Calculated properties

With HSE12s, we obtain for a substitutional zinc impurity at the magnesium site (Zn_Mg) (site 1 of 2) in Mg3O2Sc9 (P-3m1) (1 in 6) a density of states within about 0.4 eV of the Fermi energy of 0.698 states/eV per atom.